Simulation summary

According to PBEsol, CaPdO3 (C2/m) has a softest optical mode frequency at q = 0 (negative if unstable) of -98.28 cm-1, a mean electronic dielectric constant ε∞ of 6.239 and a directionally averaged long-wavelength refractive index of 2.498.
According to optB88-vdW, CdI2-type silicon disulfide (P3̄m1, No. 164) (uniaxial strain ε = +1% along [112̄0]) has a softest optical mode frequency at q = 0 (negative if unstable) of 223.4 cm-1.
At the PET-OMat-S (machine-learned potential) level, Mn₂NiSi (P4/mmm, No. 123) shows a softest optical mode frequency at q = 0 (negative if unstable) of 182.7 cm-1.
According to PET-OMat-S+D3(BJ) (machine-learned potential), BiInSb₂S₆ (Cm, No. 8) (external pressure of 4 GPa) has a softest optical mode frequency at q = 0 (negative if unstable) of 50.18 cm-1.